{"compound": "Li3NdBi2", "space_group": "P-3m1", "method": "r2SCAN meta-GGA", "electronic DOS in a window of about ±0.2 eV centered on the Fermi energy [states/eV per atom]": 0.855, "spin polarization P close to the Fermi level [%]": 75.95, "largest atomic spin magnetic moment [μ_B]": 3.083}
{"compound": "Nb2IrPd", "system": "(110) film, about 8 Å thick, with Ta for the outermost Nb", "method": "r2SCAN meta-GGA", "electronic DOS in a window of about ±0.2 eV centered on the Fermi energy [states/eV per atom]": 0.764}